{"compound": "Ag₃Al", "space_group": "P6₃/mmc", "method": "r2SCAN meta-GGA", "ρ [g/cm3]": 8.74, "E_compound − E_competing phases [meV/atom]": 34, "cohesive energy of the solid [eV/atom]": 3.08, "density of states at the Fermi level [per eV per atom]": 0.31, "observed": "Ag3Al (Mn type (cP20), P4332): density 8.7 g/cm³"}
{"compound": "Fe4Ni5", "space_group": "P4/mmm", "method": "r2SCAN meta-GGA", "elastic shear modulus [GPa]": 90, "tensile modulus [GPa]": 234}
{"compound": "Cu3V2O8", "space_group": "P21/c", "method": "r2SCAN+U", "ρ [g/cm3]": 4.68, "E_compound − E_competing phases [meV/atom]": -3, "observed": "Cu3V2O8 (mcbirneyite, P-1): density 4.5 g/cm³ (calculated from X-ray cell)"}
{"compound": "CdBeTe₂", "space_group": "I4̄2d", "method": "HSE06 hybrid DFT", "calculated smallest valence-to-conduction band separation at the same k-point [eV]": 2.69, "ρ [g/cm3]": 5.58, "E_compound − E_competing phases [meV/atom]": 28}
{"compound": "LiScSi2O6", "space_group": "C2/c", "method": "G0W0 from r2SCAN", "calculated minimum direct band gap (G0W0+SOC) [eV]": 8.96, "calculated direct QP gap minus fundamental QP gap (G_0W_0, SOC included) [eV]": 0.08}
{"compound": "GdCuO₃", "space_group": "R3̄c", "method": "derived from displacements and Berry phases for the dielectric response (r2SCAN+U)", "average frequency of the IR-active modes [cm⁻¹]": 97}
{"compound": "sodium orthoniobate (Na₃NbO₄)", "space_group": "Pmn2₁", "method": "r2SCAN+U+rVV10", "magnetic moment per atom [μB per atom]": 0.00}
{"compound": "Ag2GaAlO4", "space_group": "C2/m", "method": "r2SCAN meta-GGA", "elastic shear modulus [GPa]": 55, "tensile modulus [GPa]": 150}
{"compound": "chalcopyrite CuAlS2", "space_group": "I-42d", "method": "HSE06+D3", "magnetic moment per atom [μB per atom]": 0.00}
{"compound": "delafossite LuAgO2", "space_group": "R-3m", "system": "temperature: 300, grain: 50, mass of: Lu, mass: 27.0", "method": "Boltzmann equation in r2SCAN, with Lu's mass set to 27", "average lattice thermal conductivity at 300 K for a grain size of 50 nm (BTE, r2SCAN, atomic mass of one element modified) [W/(m·K)]": 12.78}
{"compound": "BaV4O9", "space_group": "P4/n", "method": "r2SCANh", "heat of formation [eV/atom]": -2.86}
{"compound": "Cs3SnTe3", "space_group": "C2/c", "method": "r2SCAN+rVV10", "maximum directional lattice thermal conductivity at 300 K from the Boltzmann transport equation with r2SCAN [W/(m·K)]": 0.34}